First-principles data

Ga2In2BAs5 (R3m, no. 160) / r2SCAN / average volume per atom 23.3 A^3/atom
PbBa3O5 (P-43m, no. 215) / MS2 / average volume per atom 21.3 A^3/atom
CsMgF3 (Pm-3m), started as I4/mcm / LDA / average volume per atom 13.8 A^3/atom
PtTaTe5 (Cmcm, no. 63) / r2SCAN+D3(BJ) / average volume per atom 28.0 A^3/atom